DFT results

When NiAs-type NiBi (-1% uniaxial strain parallel to [0001]) is calculated with r²SCAN+SOC, the electronic density of states near the Fermi level (within about 0.2 eV) is 0.666 states/eV per atom, the average electron speed at the Fermi level is 5.353 10⁵ m/s, the strain-induced change in total energy is 0.505 meV/atom and the tension-positive uniaxial stress is -0.852 GPa. When Sr2TiMnO6 in P4/mmm (+4.5% shear strain between [110] and [001]) is calculated with PET-OMat-S (machine-learned potential) (remark: not the ground state), the strain-induced change in total energy is 7.962 meV/atom and the σ_shear is 4.734 GPa. When Ga2PAs in P3m1 is calculated with GW (G0W0@LDA), the calculated smallest valence-to-conduction band gap at the same k-point is 1.403 eV. Experiment gives GaP0.5As0.5 (alloy, F-43m) a smallest direct gap of 2.04 eV (polycrystal, 1e+17 carriers per cm³, 300 K, electroreflectance). We ran PBEsol on ordered In0.75Ga0.25Sb in Amm2, #38 (remark: doubtful) and found that its Debye temperature derived from elastic moduli is 197.1 K. When CdZnSiO4 in Pmma, #51 is calculated with PBE, the calculated smallest valence-to-conduction band gap at the same k-point is 1.135 eV. When an isolated sheet of ordered Sn0.5Ge0.5Se2 is calculated with PBE, the a-axis lattice constant is 3.747 Å, the unit cell dimension b is 6.503 Å, the ⟨d_NN⟩ is 2.625 Å and the thickness between the outermost atoms is 3.140 Å. When an isolated sheet of Bi2Te3 is calculated with revPBE+D3(BJ), the average two-dimensional elastic modulus E_2D is 56.36 N/m. We ran HSE06 on KLaTi2O6 in Fm-3m, #225 (remark: doubtful: it includes the strain energy of another functional's geometry) and found that its energy relative to the ordered Pmm2 structure is 58.86 meV/atom.